Calculated properties

[HISS] interstitial H near the interface of Al2O3 on cation-terminated In0.5Ga0.5As(001), 0.6 Å into the amorphous Al2O3 from interface 1, the upper cation-terminated (001) face of In0.5Ga0.5As against Al2O3, bonded to 1 O at charge +1, bonded to 1 O at charge -1 (remark: one site in one model; one charge is only metastable; includes a wider rearrangement of the stack; the H stays a proton, with its electrons on the stack's own atoms; the same calculation in HSE06 missed its lab check): defect transition level (+1/-1) above EV of In0.5Ga0.5As = 1.40 eV